First-principles data

When NV⁻ in 3C-SiC at (+2, +2, +2)% strain, 0.53% ¹³C and 3.8% ²⁹Si is calculated with r2SCAN with broken-symmetry determinants, the singlet–triplet gap (ES − ET) is 0.19 eV.

We ran r2SCAN energies of spin-polarised determinants on the diamond NV⁻ center under an applied strain of (+1.5, +1.5, +1.5)% and found that its singlet–triplet gap (ES − ET) is 0.28 eV.

We ran r2SCAN with broken-symmetry determinants on OV⁰ in 3C-SiC with cap Ge+Ge and back C at (−2, −2, −2)% strain and found that its singlet–triplet gap (ES − ET) is 0.11 eV.